DFT results

compound & symmetry & method & result \\
\hline
C12H6N2O4Pb & Pmn21, orthorhombic & r²SCAN+rVV10 & ∂Eg/∂p -52.7 meV/GPa; calculated bandgap volume deformation potential αV 1.13 eV; calculated rate of change of the minimum vertical gap with the natural logarithm of volume 1.13 eV; bulk modulus of elasticity 21.4 GPa \\
BaSr2Pt & Cmcm, orthorhombic & r²SCAN+rVV10 & bulk modulus B0 20 GPa \\